We ran transition-state theory on optB88-vdW//r2SCAN+rVV10 (no better than guessing on published processes) on the initial uptake of tetrakis(dimethylamido)molybdenum after the inhibitor bis(dimethylamino)dimethylsilane (100 Pa; a full layer wherever it stays) on bare W(110) surface versus an amorphous Si$_3$N$_4$ surface with 4.3 NH$_2$ per nm² and 4.3 NH per nm² (at 10 Pa precursor) (remark: r2SCAN+rVV10 missed its lab check on sticking probabilities; first steps on ideal surfaces, not a film's selectivity; one patch of a glass that a learned potential made; the reference surface relaxed to a lower form; the slab has a lower form; this approach missed its lab check on selectivity; uptake on W(110) may be too high) and found that its log10 of the ratio of the uptake rate on W(110) to that on Si$_3$N$_4$ at 150 °C is -17.8, its log10 of the ratio of the uptake rate on W(110) to that on Si$_3$N$_4$ at 250 °C is -15.1 and its log10 of the ratio of the uptake rate on W(110) to that on Si$_3$N$_4$ at 350 °C is -13.2.